Computed values

crystal; symmetry; case; functional; d(H–O) at the defect [Å]
cubic Y2O3; Ia-3; Ge on Y's site next to interstitial H, charge 0, C1 symmetry; PBEsol at r2SCAN's lattice; 1.014